Computed values

Formula & Space group & System & Theory & Remark & Minimum F–Zr interatomic distance in charge state +3 [Å] \\
\hline
HfZrO4 & P21 & interstitial F, an ordered alloy & DD-RSH-CAM & the guest may have taken a host atom's site; this charge state isn't settled & 2.20 \\